DFT results

[r2SCAN on r2SCAN+rVV10 geometries] bare Rh(111) surface, surface Rh atom (bonded to 9 Rh, and to Zn of the adsorbate; level with the adsorbate-free surface's top heavy atom; one of 3 alike) beside reacted ZnEt2 (split into C2H5Zn (on Rh) and C2H5 (on Rh)), 1.01 nm⁻² coverage (remark: other products may be lower): ground-state q_Bader(Rh) = -0.14 e, Bader charge on core-ionised Rh, counting the hole's positive charge = -0.24 e